Calculated properties

When a selenium substitutional on oxygen (site 1 of 4) in HfVSi2O7 (space group C2) (1 of 21 replaced) is calculated with r²SCAN+D3(BJ)-ATM, the total magnetic moment per cell is 9 Bohr magnetons and the largest local magnetic moment (spin contribution) is 2.395 Bohr magnetons. When Ga substituting for Sn in Fe2MnSnN (space group P4/mmm) (25% Ga) is calculated with DFT-PBEsol (remark: doubtful: the cells may be in different spin or electronic states, so their differences needn't come from the stated change), the cell parameter a is 3.807 Å, the c lattice constant is 3.733 Å and the relative variation of the volume per atom is -4.067 %.